First-principles data

r2SCAN+rVV10 run on chalcopyrite lithium gallium telluride finished: cell volume per atom = 29.6 A^3/atom
HSE06+D3 run on CuMg2InS4 (I-42m) finished: cell volume per atom = 21.2 A^3/atom